| compound | system | method | remark | Fermi-contact term A_iso for N-14, atom of highest spin density, q = +3 [MHz] |
|---|---|---|---|---|
| N on O's site with added H near the interface of amorphous SiO2 on amorphous InGaZnO4 | 1.3 Å into the amorphous InGaZnO4 from interface 1 | HSE06 | one site in one model; the passivant doesn't stay bonded at the defect; this method missed its lab check | 26.2 |